NbP [I41md, tetragonal], free-standing (112) slab, 0.66 nm thick,, asymmetric slab of 6 atomic layers, ordered H adlayer of 3.4 atoms/nm² on the Nb-terminated top surface, T = 300 K, transport along [1-10]
functional: RPBE on rescaled r²SCAN geometries
remark: not checked against measurements; for the clean film: functionals differ widely on its moments
ballistic conductance ratio G/G_clean (same crystallographic direction): 0.733